Compound, Symmetry, Method, Magnetic moment [μB per atom]
V2ZnC, "P63/mmc, hexagonal", DFT (PBE), 0.00